Simulation summary

Formula  Symmetry  Method  Remark  Energy of mixing ΔE_mix (reference states: AlGa3Te3Se and AlGa3S3Se, both in space group P3m1) [meV/atom]
monoclinic Al2 Ga6 S5 Se2 Te1  Cm  DFT (LDA)  doubtful: it includes the strain energy of another functional's geometry  16.25